Simulation summary

At the r²SCAN level, Ta5Nb4V [P4/mmm] shows a net spin moment of 0.00 Bohr magnetons per atom.
At the r²SCAN+U level, GdCu3(OH)6Cl3 [P-3m1] shows a net spin moment of 0.00 Bohr magnetons per atom.
At the r²SCAN level, Y3Sc3In2 [Pmmm] shows a net spin moment of 0.46 Bohr magnetons per atom.
At the r²SCAN level, Mn2Pd7Au3 [Fmmm] shows a net spin moment of 0.00 Bohr magnetons per atom.
According to r²SCAN, Y2Ti2Si2C [I4/mmm] has a net spin moment of 0.27 Bohr magnetons per atom.
According to r²SCAN+U, Sr12Co10O27 [P1] has a net spin moment of 0.00 Bohr magnetons per atom.
According to r²SCAN, NbV6Sn6 [P6/mmm] has a net spin moment of 0.08 Bohr magnetons per atom.
According to r²SCAN+U, Ba3Cr2O8 [Cc] has a net spin moment of 0.15 Bohr magnetons per atom.
According to r²SCAN, EuPt2H6 [P4/mmm] has a net spin moment of 0.00 Bohr magnetons per atom.
At the r²SCAN level, ScMg2Ga3 [P4/mmm] shows a net spin moment of 0.00 Bohr magnetons per atom.
According to r²SCAN, CrCoP2 [Pmc21] has a net spin moment of 0.00 Bohr magnetons per atom.
According to r²SCAN+U, Li3Ni2OsO6 [C2/m] has a net spin moment of 0.00 Bohr magnetons per atom.